HSEsol gives a thin film exposing the (110) face of Hf4C3N (~11 Å slab cut parallel to the {100} planes of the cubic parent structure) a work function of 3.46 eV.
DFT-r2SCAN gives the Zn_{Ga} defect (site 3 of 4) in monoclinic Al5Ga5CdO16 (space group #8) (1 of 5 replaced) a computed largest energy gap near the Fermi level of 3.138 eV and a computed ε(lowest unoccupied) − ε(highest occupied) of 0.000 eV.
DFT-r2SCAN gives TiRhPdCu (space group Pmmm) a lattice parameter along the a axis of 3.497 Å, a cell parameter along the b axis of 3.847 Å and a c lattice constant of 4.071 Å.
DFT-HSE06 gives the (100) tetragonal silver thioarsenate surface (space group #121) (14.1 Å thick film) a computed minimum direct energy gap of 2.050 eV.
r²SCAN+D3(BJ) gives a sheet of Li2SeI6 (space group R-3) (3 layers) a conduction band minimum below the vacuum level of 4.74 eV.
DFT-r2SCAN predicts that the (10-11) surface of Fe2Co3 (space group R-3m) (8.5 Å film) (remark: not the ground state) has a D(E) averaged from about 0.2 eV below to about 0.2 eV above E_F of 0.723 states/eV per atom, a degree of spin polarisation around E_F of -65.27 % and a maximum local spin moment of 3.010 μ_B.
PET-MAD-S 1.6 (machine-learned potential) gives the (110) monoclinic GaZnMg surface (space group #12) (11.1 Å thick film) a surface energy γ of 1.07 J/m².
CHGNet 0.3.0 (machine-learned potential) gives rhombohedral Fe2BaP2O8 (space group #148) an average volume per atom of 13.0 Å³/atom.
DFT-r2SCAN gives the B_{i}^× defect in tetragonal TiZr7N8 (space group #123) (32 atoms per supercell, pure elements as reference) an energy of formation of 3.20 eV.
optB88-vdW predicts that a thin film exposing the (11-20) face of Ni7Co2 (approx. thickness: 8 Å, orientation: {211} (parent cubic basis), substitution: Cu for outermost Ni) has a D(E) averaged from about 0.2 eV below to about 0.2 eV above E_F of 1.238 states/eV per atom, a degree of spin polarisation around E_F of -71.90 % and a maximum local spin moment of 1.705 μ_B.
PET-OMat-S (machine-learned potential) predicts that the (110) tetragonal AgCs5Br4 surface (space group #139) (7.2 Å thick film) has a surface energy γ of 0.07 J/m².
DFT-HSE06 predicts that the V_{In}^× defect (10-fold site) in tetragonal In5Ni (space group #140) (periodic cell with 24 atoms) (remark: doubtful) has a D(E) averaged from about 0.4 eV below to about 0.4 eV above E_F of 0.381 states/eV per atom.